{"formula": "BaZnGeSe4", "sg": "Ama2", "case": "at 300 K", "xc": "r2SCAN+rVV10", "lattice thermal conductivity [W/(m K)]": 1.9, "isotopically pure lattice thermal conductivity [W/(m K)]": 2.0, "lattice thermal conductivity in 100 nm grains [W/(m K)]": 1.3, "lattice thermal diffusivity [mm²/s]": 1.4, "isochoric heat capacity [MJ/(m³ K)]": 1.38, "heat capacity weighted anharmonic linewidth percent of frequency": 1.8}